DFT results

RuCoNi (P21/m), (100) surface, 8.7 Å film by RPBE → magnetization M 0.81 μ_B/atom
Ti2SrB2O7 (R32) by DFT-PBEsol → magnetization M 0.17 μ_B/atom
FeCo3 (C2/c), (001) surface, 6.1 Å film by AM05 → magnetization M 1.87 μ_B/atom
Pt3Au2Cu, (100) film, about 9 Å thick (on the ordered crystal's own axes), with Ni for the outermost Au by DFT-PBE → magnetization M 0.22 μ_B/atom
2H-barium manganite(11-20) surface (P6_3/mmc), slab thickness = 8.6 Å by DFT-PBE (remark: not the ground state) → magnetization M 0.58 μ_B/atom
PdFeSi4(11-20) surface (R-3m), slab thickness = 3.8 Å by r2SCAN+rVV10 → magnetization M 0.23 μ_B/atom
CoPd (R-3m), (11-20) surface, 6.6 Å film by DFT-PBEsol → magnetization M 1.11 μ_B/atom
trigonal iron thiogallate by rev-vdW-DF2 → magnetization M 0.54 μ_B/atom
nickel (Ni), (111) surface, slab thickness = 10.0 Å by DFT (r2SCAN) → magnetization M 0.74 μ_B/atom
WRe2S6, sheet by DFT-PBE → magnetization M 0.14 μ_B/atom
Suzuki-type VLi6Cl8 by DFT-PBEsol → magnetization M 0.20 μ_B/atom
full-Heusler FeCo2Si(110) surface, slab thickness = 5.9 Å by DFT-PBEsol → magnetization M 1.19 μ_B/atom
L10 PdNi(110) surface, slab thickness = 9.4 Å by DFT-PBE → magnetization M 0.56 μ_B/atom
CoPtFeMn(110) surface (P4mm), slab thickness = 8.2 Å by DFT-PBE → magnetization M 2.24 μ_B/atom
MnTiSrBaO6 (Pmmm) by rSCAN → magnetization M 0.30 μ_B/atom
hexagonal CoMnGe(11-20) surface (P6_3/mmc), slab thickness = 6.1 Å by DFT-PBE → magnetization M 1.29 μ_B/atom
cobalt monogermanide (CoGe) (Pm-3m) by DFT-PBEsol → magnetization M 0.35 μ_B/atom
FeCoNi2 (Cm) by DFT-PBEsol → magnetization M 1.31 μ_B/atom
Al2NiCo, film with its surfaces parallel to the (110) planes, t ≈ 10 Å, outermost Al atoms replaced with Cu by DFT-PBEsol → magnetization M 0.15 μ_B/atom
B2 CoFe (Pm-3m), (110) surface, 11.9 Å film by DFT (LDA) → magnetization M 2.20 μ_B/atom
Ru2NbVO8 (Immm) by DFT (LDA) → magnetization M 0.07 μ_B/atom
PtIr, film with its surfaces parallel to the (010) planes, t ≈ 8 Å, outermost Ir atoms replaced with Ni by LDA (VWN) → magnetization M 0.00 μ_B/atom
hcp Co (P63/mmc) by DFT (r2SCAN) → magnetization M 1.74 μ_B/atom; vs observed: saturation moment per atom = 1.7 μB (hcp)
LaCoSi (P4/nmm), (100) surface, 8.1 Å film by vdW-DF-C09 → magnetization M 0.00 μ_B/atom
CuNiCo(11-20) surface (P3m1), slab thickness = 6.2 Å by DFT-PBEsol → magnetization M 0.83 μ_B/atom
VCsF4 (P-62m) by DFT-PBE → magnetization M 0.33 μ_B/atom
FeNi, film with its surfaces parallel to the (101) planes, thickness ≈ 10 Å by DFT-PBE → magnetization M 1.64 μ_B/atom
iron oxychloride (FeOCl) (Pmmn), atomically thin sheet, number of layers: 1 by DFT (r2SCAN) (remark: not the ground state) → magnetization M 1.67 μ_B/atom
L11 CoPt(11-20) surface, slab thickness = 6.8 Å by DFT-PBEsol → magnetization M 1.17 μ_B/atom
PdFe (R-3m), (11-20) surface, 9.5 Å film by DFT-PBEsol → magnetization M 1.65 μ_B/atom
ferrite (iron), (111) surface, slab thickness = 4.9 Å by DFT-PBEsol → magnetization M 2.71 μ_B/atom
PdPtFe2(110) surface (Pmmm), slab thickness = 8.7 Å by DFT-PBE → magnetization M 1.69 μ_B/atom